Simulation summary

| crystal | symmetry | system | theory | result |
|---|---|---|---|---|
| Al2Ga4P3As3 | P3m1, trigonal | - | LDA | me* 0.11 m₀ |
| zincblende SiC | - | -3% isotropic strain within the (001) plane | SCAN | softest optical mode frequency at q = 0 (negative if unstable) 817.5 1/cm |
| K2NiF4-type PbBa2O4 | - | strained +1.8% in shear between [001] and [110] | PBEsol+D3(BJ) | total energy per atom referenced to zero strain 0.726 meV/atom; stress in shear 0.737 GPa |
| Ta3Cr2HfN6 | Pmm2, orthorhombic | - | PBE | enthalpy of formation -0.86 eV atom⁻¹ |